First-principles data

compound & symmetry & system & method & volume [A^3/atom] \\
\hline
orthorhombic TaWAs2 & Pmm2, #25 & -1.5% uniaxial strain along [001] & PET-OMAD-S (machine-learned potential) & 16 \\